Compound  Symmetry  Method  Energy offset between the first and second valence bands [eV]
CsHPO3F  No. 2  r2SCAN  0.27